Computed values

r2SCAN+rVV10 predicts that the band of the bend of CH bonded to two C and Ru (mixed with the wag of CH2 bonded to two C; the 2nd highest in wavenumber of 7 such; one mode per cell) at the reacting site after the step Ru(chd)(CO)3 → Ru(chd)(CO)2* + CO (chd = 1,3-cyclohexadiene) on β-Si3N4(0001) with 6.0 NH2/nm² and 6.0 NH/nm² (supercell cross-section 1.5 nm²) (remark: the product may have lower forms) has a relative weight of the specified vibration in the band of 71 %.
r2SCAN+rVV10 gives the band of the rock of CH3 bonded to Si (the highest in wavenumber of 3 such; 2 modes per cell) at the reacting site after the step O-H* + SiMe3(OMe) → O-SiMe2(OMe)* + CH4 on a-SiO2 terminated by OH at an areal density of 4.1 nm⁻² (supercell cross-section 1.5 nm²) (remark: one small patch, and a learned potential made the glass; the product may have lower forms) a relative weight of the specified vibration in the band of 64 %.